Calculated properties

Q: What does r2SCAN give for PuNaO3 (Pnma)?
A: The volume is 13.7 Å³/atom.

Task: estimate the r²SCAN+rVV10 result for TlGeCl3 (Pna2_1).
Answer: hole mass in the heaviest direction 0.95 mₑ, holes' distance to the next band at their edge 0.65 eV, holes' least distance to the next band, among the states near their edge 0.53 eV and distance from the holes' edge to the other spin's 0.00 eV

Task: estimate the r2SCAN result for the (01-1) surface of Al5GaZn4Se12 (P1).
Answer: surface energy 0.44 J/m2

Task: estimate the r²SCAN+rVV10 result for ordered Cd0.25Zn0.75Te (P-43m).
Answer: volume 29.7 Å³/atom

Q: What does r2SCAN give for the (121) surface of Pb2As2O7 (Imma)?
A: The surface energy is 0.06 J/m2.

Q: What does the study of adsorption in HSE06+D4 (starting from r²SCAN's structures) give for the (001) surface of InTlAuCa (Pmma)?
A: The adsorption energy of H by HSE06+D4 is 0.25 eV, the adsorption energy of CO by HSE06+D4 is -0.58 eV and the adsorption energy of H less that of CO by HSE06+D4 is 0.83 eV.

Q: What does r2SCAN give for the (104) surface of IrBa3C (Pmmm)?
A: The work function is 2.19 eV.

Q: What does r2SCAN give for Rh2HoP2 (I4/mmm) (remark: 4f moments left out)?
A: The net magnetic moment is 0.00 μB/atom.

Task: estimate the r2SCAN result for a H interstitial defect in Al6ScLu5O18 (Pmc2_1).
Answer: binding energy of one added H atom -3.42 eV, volume that one added H atom takes up 5.2 Å³ and change of the cell's net moment with one H atom added 1 μB

Task: estimate the PBEsol result for Zr5Li2N7 (I4/mmm).
Answer: shear modulus 138 GPa and Young's modulus 343 GPa

Task: estimate the r2SCAN result for W6Ti12Pb2N21 (P-3).
Answer: formation energy -1.26 eV/atom

Q: What does r2SCAN give for Pd2CoAs6 (Pbca)?
A: The net magnetic moment is 0.00 μB/atom.

Q: What does r2SCAN give for Ni10La6Br (Cmmm)?
A: The largest atomic moment is 0.43 μB, the magnetisation is 0.00 T, the size of the spin polarisation at Fermi level is 0.00 % and the lead of parallel spins over the best other order is -5 meV per magnetic atom.

Task: estimate the r²SCAN+rVV10 result for the (111) surface of SnMg22Te24 (P-42m) (remark: may be polar).
Answer: surface energy 0.52 J/m2

Q: What does HSE06 give for Cd3MgGeS6 (Cc)?
A: The calculated band gap is 2.75 eV.

Task: estimate the r2SCAN result for Nb3AcO9 (P2_12_12_1).
Answer: formation energy -3.15 eV/atom

Task: estimate the r²SCAN+D4 result for CuLaI4 (P4/nbm).
Answer: shear modulus 8 GPa and Young's modulus 21 GPa

Q: What does r²SCAN+rVV10 give for ordered ZnSe0.2S0.8 (I-4)?
A: The bulk modulus is 78 GPa.

Task: estimate the r2SCAN result for Ti3Au2Al4 (I4/mmm).
Answer: calculated band gap 0.00 eV

Task: estimate the r2SCAN result for Ta4Ti13O4N15 (P-3m1).
Answer: formation energy -1.98 eV/atom

Q: What does r2SCAN give for the (010) surface of Sn2KI4Br (P2_1/c)?
A: The surface energy is 0.08 J/m2.

Task: estimate the PBEsol result for MoSn3 (P42/mnm).
Answer: density 7.98 g/cm³, energy above competing phases 49 meV/atom and states at Fermi level 0.45 per eV per atom

Q: What does r2SCAN give for the (001) surface of NiRuSbTe3 (P21) (slab: large)?
A: The adsorption energy of OH by r2SCAN is 0.52 eV, the adsorption energy of OOH by r2SCAN is 3.63 eV and the adsorption energy of OH less that of OOH by r2SCAN is -3.11 eV.

Q: What does r2SCAN give for YCrF6 (R-3)?
A: The bulk modulus is 11 GPa.